MnFe2Ni8 (#12) | PBEsol | heat of formation 0.0 eV per atom
BaIn4GeSi2 (#123) | SevenNet-0 (machine-learned potential) | bulk modulus 39 GPa
La4H11F (Cm) | PET-MAD-S 1.6 (machine-learned potential) | heat of formation -1.0 eV per atom
ZrTaGa4 (#191) | LDA (remark: doubtful: it includes the strain energy of another functional's geometry) | heat of formation -0.2 eV per atom
SrAsH (R3m), +0.75% biaxial strain in the (0001) plane | PBEsol+D3 | CBM effective mass 0.35 m_e
Sr2Cu3O5 (Immm) | r2SCAN (remark: doubtful: it includes the strain energy of another functional's geometry) | heat of formation -1.7 eV per atom
CoIrPt4Al8 (#12), (010)-plane biaxial strain: -2.4% | HSE06 | density of states within about 0.4 eV of the Fermi energy 0.127 states/eV per atom | total energy per atom referenced to zero strain 19.30 meV/atom | avg. in-plane stress (+ = tension) -9.119 GPa
Ta2Mo2AgCu3 (#99) | PBEsol | V/N 15 A^3/atom
Sc3SnP2 (#194) | SevenNet-l3i5 (machine-learned potential) | heat of formation -1.2 eV per atom
CaAlBr6 (Fm-3m) | AM05 | density of states within about 0.2 eV of the Fermi energy 0.924 states/eV per atom
Zr2TiRh3 (#71) | PET-OMat-S (machine-learned potential) | V/N 17 A^3/atom
AgRbSn2O3 (#166) | HSE06 | V/N 21 A^3/atom